{"formula": "La3CeCo2Ni2N2", "sg": "Fmmm", "xc": "PBEsol", "remark": "doubtful: the cell and its end members may not have kept one structure", "La2CoNiN–Ce2CoNiN mixing energy (P4/mmm endmembers as reference) [meV/atom]": 15.44}